Q: What does PBE+D3 give for In3SbBi2 (Pmm2) (+1% biaxial strain in the (001) plane) (remark: doubtful)?
A: The density of electronic states g(E) within roughly 0.4 eV on either side of the Fermi level is 0.291 states/eV per atom and the strain energy is 1.091 meV atom⁻¹.

Task: estimate the HSE06 result for the lead bismuth zirconium oxide PbBi2ZrO6 (R32, rhombohedral) (at 6 gigapascals).
Answer: theoretical minimum vertical band gap 1.562 eV